Simulation summary

rev-vdW-DF2 gives adsorbed N(CH<sub>3</sub>)<sub>2</sub> on W(110) a minimum adsorbate–surface N–W distance of 2.21 Å, a length of the longest C-H bond within the adsorbed species of 1.11 Å and a C-N bond length of the adsorbed species of 1.48 Å.